gaseous Sc(Me-amd)(NH2NH)Cp, Me-amd: N,N'-dimethylacetamidinate
functional: ωB97X-D3(BJ)
molecular dipole moment: 2.28 D

activated complex for nitrogen diffusion into the (0001) face of Ti5Si3 terminated by silicon and titanium, N overlayer of 4.2 nm⁻² (2/cell), least-bound adatom between its lowest-energy sites at depth ≤ 2.15 Å and at 2.15–4.3 Å, the rest remaining on the surface
functional: rev-vdW-DF2
frequency ν of the softer of the two N vibrations perpendicular to the diffusion path, host held fixed: 546 cm-1
N vibrational frequency (higher of two transverse modes, frozen lattice): 609 cm-1

reaction Cu(hfac)(cod)(g) + 3/2 Al(CH3)2Cl(g) + 7/3 H2(g) → CuAl(s) + 1/2 AlCl3(g) + cod(g) + 7/3 C2H2(g) + 2 CO(g) + 4/3 CH3(g) + 6 HF(g), cod: 1,5-cyclooctadiene, hfac: hexafluoroacetylacetonate
functional: ωB97M-V with measured sublimation enthalpies and rev-vdW-DF2's formation energy of the solid
remark: this method missed its lab check
reaction enthalpy at 298 K: 6.16 eV

amorphous InGa3Zn2O8 with an amorphous HfO2 overlayer, O atom (bonded to 2 Ga at 1.89 to 1.96 Å, 1 In at 2.14 Å and 1 Zn at 2.22 Å; 3.6 Å from the defect's centre; 2.6 Å into the amorphous InGa3Zn2O8 from the interface) at an O vacancy with 2 N in place of 2 O beside it (charge +6; 0.5 Å into the amorphous InGa3Zn2O8 from the interface) in a stack
functional: PBEsol ΔSCF on HSE06 geometries
remark: atoms' shifts narrowly missed their lab check; one small model of the interface; includes a wider rearrangement of the stack; an unsure alignment; atoms move off their sites; the defect has rebonded away from its first site
core-level shift (CLS) of O 1s from its mean binding energy inside the pristine (defect-free) amorphous InGa3Zn2O8: 0.98 eV
initial-state contribution to the O 1s core-level shift relative to the mean line position inside defect-free amorphous InGa3Zn2O8: 1.08 eV
final-state shift ΔE_FS(O 1s) vs. the mean line inside a-InGa3Zn2O8 without the defect: -0.10 eV

In-Ga-O in the amorphous phase (In:Ga at. ratio 1:1), Ga atom (bonded to 4 O at 1.85 to 1.90 Å) (the lower in coupling of 2 such), pristine structure from quench run 7
functional: r2SCAN meta-GGA
remark: such values missed their lab check; a learned potential made the glass
C_Q(⁷¹Ga): 12.6 MHz
η (EFG): 0.86

HfZrO4 in Pc, Cr on Hf's site, polar orthorhombic phase, Hf and Zr in alternate (001) planes, charge 0, spin 1, about C1 symmetry, nucleus: O with 1 Cr at 1.79 Å, 1 Hf at 2.32 Å and 1 Zr at 2.32 Å, 1.79 Å from the atom with the most spin
functional: DD-PBE0 on HSE06 geometries
a_iso(¹⁷O): 4.44 MHz
anisotropic ¹⁷O hyperfine coupling constant b (A∥ = a + 2b): -7.64 MHz
¹⁷O quadrupolar coupling constant C_Q: 4.26 MHz
Voronoi spin population of the atom: -0.050 electrons

fluorinated m-HfO2(-111) at a coverage of 18.3 F atoms nm⁻², Xe atom (bonded to 2 F) of intact adsorbed XeF2, coverage 0.76 × 10¹⁴ cm⁻²
functional: r²SCAN ΔSCF on r²SCAN+rVV10 geometries
remark: its lab check passed, but had no case like this; the surface is metastable, as it has a lower form; a bond of the surface opens; less sure, as electrons probably drifted into a level that the hole pulls down
E_B(Xe 3d5/2) (adsorbate-free surface E_vac = 0, calibrated to one experimental line): 679.73 eV

amorphous In-Ga-Zn oxide (In:Ga:Zn = 2:3:1), O atom (neighbours Ga at 1.87 Å (which has 4 O), Zn at 1.93 Å (4 O), Zn at 2.00 Å (5 O), In at 2.38 Å (5 O)), defect-free, quenched sample 4, 1 eV broadening, energy scale calibrated to ZnO's measured peak
functional: LAK with a full core hole on r²SCAN geometries
remark: such values missed their lab check; a learned potential made the glass
O K-edge onset energy (σ = 0.25 Mb): 532.60 eV
normalized first moment of the O K-edge XAS spectrum over 528–548 eV: 538.56 eV
X-ray absorption peak energy E_p (O K edge, 1st of 3 peaks): 535.2 eV
energy of the 2nd of 3 peaks in the O K-edge XANES: 543.7 eV
E_peak (O K-edge absorption, peak 3 of 3): 545.8 eV

molybdenum disulfide, primary S recoil, 2H polytype, coordinated by 3 Mo, 150-atom supercell, T = 0 K, r2SCAN+rVV10 lattice parameters, recoil direction about 3° from [10-10] and 65° from the direction to a bonded neighbor, impact parameter 1.4 Å with the Mo atom 3.7 Å ahead
functional: r²SCAN molecular dynamics
max. PKA displacement (E_PKA = 6.91 eV): 1.49 Å
max. PKA displacement (E_PKA = 9.95 eV): 2.35 Å
max. PKA displacement (E_PKA = 11.9 eV): 2.81 Å
max. PKA displacement (E_PKA = 14.3 eV): 3.31 Å
max. PKA displacement (E_PKA = 15.7 eV): 3.95 Å
max. PKA displacement (E_PKA = 17.2 eV): 4.65 Å

Ir(111)-supported Fe3 cluster, minimum-energy configuration found, non-reacted with the surface
functional: RPBE
remark: the same calculation in r2SCAN+rVV10 missed its lab check
binding energy per atom relative to isolated adatoms (positive = bound): 0.06 eV
energy cost of splitting off one atom as an isolated adatom: 0.18 eV
E_f/atom, referenced to the bulk metal: 0.42 eV
per-atom atomization energy of the supported cluster, to free atoms and the bare surface: 3.85 eV

[Hf(C10H14N2O8)(H2O)2]²⁺ dissolved in water, square antiprismatic, singlet, ligand bound by 2 amine N and 4 carboxyl O, protonated at carboxyl O ×2; ligand, in any protonation state: ethylenediaminetetraacetate
functional: B3LYP-D4/C-PCM with no outer waters
O–H bond length for the most positively charged H: 0.980 Å
ZPVE: 824.3 kJ mol⁻¹
co-ordination number of the hafnium centre: 8

Ru(0001), with a quarter layer of O in hcp hollows (2×2), band of the antisymmetric deformation of CH3 bonded to Si (mixed with the antisymmetric deformation of CH3 bonded to N; umbrella of CH3 bonded to N; 7 modes per cell) at the reacting site after the step SiMe3(NMe2) → SiMe3* + NMe2*, 1.0 nm² cell
functional: DFT (PBEsol)
remark: not checked against measurements; the product may have lower forms
infrared intensity per cell for polarization perpendicular to the surface: 6.2 km/mol

hydroxylated α-cristobalite SiO2(101) (single silanols, 4.9 OH/nm²), band of the C-C stretch of CH bonded to two C and Ru (mixed with the bend of CH bonded to two C and Ru; the lower in wavenumber of 2 such; 2 modes per cell) at the reacting site before the step O-Ru(EtCp)* + N2H4 → O-Ru(NHNH2)* + EtCpH (earlier: Ru(EtCp)(dmpd) binds at O-H and loses dmpd as Hdmpd; dmpd = 2,4-dimethylpentadienyl), 1.6 nm² surface cell
functional: rev-vdW-DF2
avg. bond length (stretching bonds): 1.440 Å

α-alumina, Si-C pair (Si_Al–C_Al), charge -1, spin 1/2, about C1 symmetry, nucleus: Al with 6 O at 1.81 to 2.07 Å, 2.82 Å from the atom with the most spin
functional: r²SCAN on HSE06 geometries
quadrupole coupling constant C_Q(²⁷Al): 2.54 MHz
Voronoi spin population of the atom: 0.007 electrons

clean Ti(0001) surface, O atom (bonded to 6 Ti of the surface) of reacted Mo(CO)6 (split into C4MoO4 (on Ti), C (on Ti), O (on Ti) and CO (on Ti)), coverage 0.84 × 10¹⁴ cm⁻²
functional: PBEsol ΔSCF on r²SCAN+rVV10 geometries
remark: its lab check passed, but had no case like this; other products may be lower
E_B(O 1s) (E_F = 0, calibrated to one experimental line): 532.06 eV

clean AlN(10-10) surface, C atom (bonded to H and 2 C; C-C 1.38 to 1.39 Å; one of 2 alike) of intact adsorbed pyridine, coverage 1.08 × 10¹⁴ cm⁻²
functional: PBEsol ΔSCF on r²SCAN+rVV10 geometries
remark: not checked against measurements; less sure, as electrons probably drifted into a level that the hole pulls down
core-level C 1s binding-energy shift (relative to C bonded to H and 2 C in gaseous pyridine, the lower in binding energy of 2 such): 0.12 eV

perovskite cell of 8 BaTiO3 units with 2 of its barium atoms replaced by lead, Cm structure, one quasi-random supercell, no external stress, pseudo-cubic axes a, b, c from shortest to longest
functional: r²SCAN+rVV10
remark: not checked against measurements
lattice parameter along the a axis: 3.962 Å
lattice parameter b: 3.962 Å
lattice parameter c: 4.057 Å
volume per formula unit: 63.69 Å³
mean metal–anion–metal bridging angle between octahedra: 171.6 °
largest departure of a unit-cell angle from 90°: 0.2 °

bare rutile GeO2(110), ordered monolayer of the carboxylic acid C7H6O2 (R-COOH → RCOO* + H*, R = phenyl, H* on a surface anion)
functional: rev-vdW-DF2
remark: not checked against measurements; sensitive to the slab's thickness; a small difference, which magnifies errors
ΔE per added molecule (2.80 → 3.74 molecules/nm², ΔE < 0 favorable): -1.9 eV
ΔE per added molecule (3.74 → 4.20 molecules/nm², ΔE < 0 favorable): -1.3 eV

gaseous Nb(NH2NH)(CO)4
functional: ωB97X-D3(BJ)
molecular dipole moment: 5.88 D

Ga-Zn-O in the amorphous phase (Ga:Zn at. ratio 1:1), O atom (bonded to 2 Ga and 1 Zn at 1.87 to 1.97 Å), pristine structure from quench run 3
functional: HSE06 on r²SCAN geometries
remark: such values missed their lab check; a learned potential made the glass
nuclear quadrupole coupling constant C_Q of ¹⁷O: 4.15 MHz

α-AlF3(01-12) at its sixfold site, ligand transfer F* + BCl3 → Cl* + BFCl2, which hands Cl to a top Al atom (originally bonded to 6 F), 1.92 nm² cell
functional: r²SCAN+rVV10
remark: not checked against measurements
energy of the lowest-energy bound state located relative to the separated reactants: -1.49 eV
ΔE_reaction, most strongly bound state found to noninteracting products: 1.24 eV

amorphous Si2N2O surface with NH2, OH and NH densities of 1.7, 3.4 and 3.4 nm⁻², respectively, O atom (in O2; bonded to O; accepting an H bond from N) of reacted O3 (split into O2 (on Si) and H2NO (with NH2 from the slab, with no bond to the surface)), coverage 0.85 × 10¹⁴ cm⁻²
functional: r²SCAN ΔSCF on r²SCAN+rVV10 geometries
remark: its lab check passed, but had no case like this; one small patch, and a learned potential made the glass; the surface is metastable, as it has a lower form; other products may be lower
initial-state O 1s chemical shift referenced to the substrate signal: 1.33 eV

the reaction WBr5* → WBr4* + Br* on Si-terminated tetragonal WSi2(112) precovered with 6.4 Cl per nm², 1.24 nm² cell
functional: harmonic transition-state theory on RPBE//rev-vdW-DF2
remark: the layer has a lower arrangement that the search missed; the surface itself rearranges; the layer rearranges into a higher form than its reference, and a lower one may exist; may include a further rebuilding of the surface; any barrier to entering the layer is left out; may be too fast, as any rise to the separated fragments isn't counted
decadic logarithm of the reactive sticking coefficient at 300 °C in the absence of blocking by the layer: -14.6

vacant O site near the junction of GeO2 with the (001) surface of Ge, 4.8 Å into the amorphous GeO2 from interface 1, site bonded to 2 Ge, E_F at the VBM of Ge, vs. O2 molecules
functional: HSE06 hybrid DFT
remark: one site in one model; not checked against measurements
formation energy, charge state +1: 3.95 eV
formation energy, charge state 0: 3.54 eV
formation energy, charge state -1: 4.84 eV

reaction AlH(CH3)2* → AlH(CH3)* + CH3* on Al-terminated γ-TiAl(110) precovered with 17.5 Al per nm², supercell area of 1.37 nm²
functional: optB88-vdW//rev-vdW-DF2
remark: the same calculation in rev-vdW-DF2 missed its lab check on clean surfaces' barriers; the barrier may be far too high, as the top wasn't joined to the reactant; no saddle, as the path falls straight to the products
peak energy of the proposed pathway relative to the adsorbed products at infinite separation: 0.35 eV
apparent activation energy along the proposed path, relative to the reactant in the gas phase: -0.93 eV

gas-phase dissociative ionization e⁻ + TaO(OH)(OtBu)2 → TaO(OH)(OtBu) + OtBu⁺ (rearranged) + 2 e⁻
functional: r²SCAN-D4//ωB97X-D3(BJ)
remark: not checked against measurements
thermochemical reaction threshold ΔE(0 K): 10.97 eV

clean MgO(100) surface, surface Mg atom (bonded to 5 O, and to C of the adsorbate; 0.2 Å above the adsorbate-free surface's top heavy atom) beside intact adsorbed hexafluorobutadiene, coverage 0.71 × 10¹⁴ cm⁻²
functional: r²SCAN+rVV10
remark: at best metastable, as a reacted form is lower
shortest Mg–O bond: 2.01 Å
longest Mg–O bond length: 2.36 Å
Mg(surface)-C(adsorbate) bond distance: 2.45 Å

cubic PdAl in #198, O at a vacancy of Pd near Pd on Al's site
functional: r2SCAN meta-GGA
remark: not checked against measurements
formation energy relative to that of interstitial O next to a vacancy of Al: -0.42 eV

amorphous In-Ga-Zn oxide (In:Ga:Zn = 1:1:2), O atom (neighbours Ga at 1.83 Å (which has 4 O), Zn at 1.92 Å (4 O), Zn at 1.92 Å (4 O); 3.45 Å from the defect) at an O vacancy (charge +2; the missing O was bonded to 4 Zn; nearest metals Zn at 2.2 Å, Zn at 2.5 Å, Zn at 2.6 Å, Ga at 3.3 Å and Ga at 3.6 Å)
functional: r2SCAN meta-GGA
remark: not checked against measurements; a learned potential made the glass; without the cell's charged background, about 0.2 eV higher per unit of positive charge; with the core hole its sign may differ
initial-state O 1s binding energy relative to the average for oxygen in the defect-free film: -0.03 eV
O 1s binding energy shift without final-state effects, relative to the same atom in the absence of the defect: -0.72 eV

Si(111), with one OH on each top Si atom, ordered monolayer of the silanetriol C10H7F17O3Si (O-H* + R-Si(OH)3 → O-Si(OH)2R* + H2O, R = 1H,1H,2H,2H-perfluorodecyl)
functional: BEEF-vdW on rev-vdW-DF2 geometries
remark: this kind of calculation missed its lab check; the silanes aren't cross-linked
energetically most favorable coverage on a per-molecule basis (out of 2.23, 2.61 and 3.13): 2.23 molecules/nm²

fluorine-terminated germanium (110) with one Ge-F bond per top-layer atom, etch step (*Ge)GeF3 + HF(g) → *GeH + GeF4(g) (HF breaking the last Ge-Ge back bond; once the site has reacted with 2 F2), cell area 1.36 nm²
functional: transition-state theory on HSE06-D3(BJ)//r²SCAN+rVV10
remark: r2SCAN+rVV10 missed its lab check on barriers
decadic logarithm of the barrier-crossing frequency per vacant site in s⁻¹ from the gas at 1 Torr and 25 °C: -30.2
decadic logarithm of the barrier-crossing frequency per vacant site in s⁻¹ from the gas at 1 Torr and 250 °C: -16.0
decadic logarithm of the barrier-crossing frequency per vacant site in s⁻¹ from the gas at 1 Torr and 600 °C: -8.4
log₁₀ of the surface reaction rate constant k (s⁻¹) from the adsorbed state at 25 °C: -23.7
log₁₀ of the surface reaction rate constant k (s⁻¹) from the adsorbed state at 250 °C: -8.5

aqueous oxidation of the Si-B bond of SiH2(OH)-BH3⁻ (a cluster model of boron-doped silicon) by H2SO5, stepwise oxidation mechanism, with 3 additional explicit waters, etchant as a preformed complex at 1 M
functional: r²SCAN-D4/SMD//B3LYP-D4
remark: this method missed its lab check
ΔG(separated reactants → reactant complex) at 25 °C: 2.8 kJ mol⁻¹
Gibbs free energy change from the isolated reactants to the first transition state, which involves hydrogen transfer, at 25 °C: 54.9 kJ mol⁻¹
free energy of INT1 (bond still intact) relative to isolated reactants at 25 °C: -19.2 kJ mol⁻¹
Gibbs free energy ΔG at 25 °C of the second transition state, in which the Si–O bond forms and hydrogen is transferred, referenced to infinitely separated reactants: -13.8 kJ mol⁻¹
G(INT2, adduct) − G(separated reactants) at 25 °C: -14.4 kJ mol⁻¹
Gibbs free energy change for forming the third intermediate (adduct) from the isolated reactants at 25 °C: -14.1 kJ mol⁻¹